Gd$_2$FeSbO$_7$ in Imma was studied in r2SCAN+U, where its compression modulus equals 185 GPa. Mg$_7$Zn$_{16}$GeS$_{24}$ in Pm was studied in r2SCANh, where its net magnetic moment μ equals 0.0 Bohr magnetons per atom. Within r2SCAN meta-GGA, a dilute Mn dopant in Fe$_3$Co$_4$Ge$_2$ in P$\bar{3}$m1 is found to have a ΔH$_{sol}$(Mn) of -0.48 eV, an enthalpy of solution of Mn at saturation of 0.01 eV and a ΔV$_{rel}$(Mn) of 1.0 Å³. BaZn$_2$As$_2$ in P$\bar{3}$m1 was studied in r2SCAN meta-GGA, where its computed smallest direct gap equals 0.59 eV. Sc10Se19 in P42/n was studied in r2SCANh, where its net magnetic moment μ equals 0.0 Bohr magnetons per atom. the YBO$_3$ (100) surface in Pnma was studied in r2SCAN meta-GGA, where its surface energy equals 0.9 J m-2. the Sr$_2$MnSn$_2$O$_8$ (100) surface in C2/m was studied in the study of adsorption in HSE06+D4 (starting from r2SCAN's structures), where its energy of adsorption of CO from the D4-corrected HSE06 hybrid functional equals -0.49 eV. Within the study of a defect (r2SCAN+rVV10, against HSE06's band edges, with one trapped carrier's self-interaction removed), an interstitial F atom in MgTe in F$\bar{4}$3m is found to have a mid-gap defect formation energy in the most favourable chemical-potential limit of 0.76 eV and a midgap interstitial formation energy E$_{form}$ relative to the elemental phase of -4.07 eV.